Compound & Symmetry & Method & Mean distance between the Pt site and its first-shell neighbors [angstrom] \\
\hline
Pt5Ge & C2/m & PBEsol & 2.822 \\